| formula | method | remark | binding energy (at its deepest site, against the free atom, positive if bound) [eV] | energy relative to the free atom (at the transition state for passing through) [eV] |
|---|---|---|---|---|
| one Ti atom on free-standing pristine monolayer h-BN, at 6% biaxial tension | rev-vdW-DF2 on r²SCAN+rVV10 geometries | the same calculation in r2SCAN+rVV10 missed its lab check | 1.24 | 1.70 |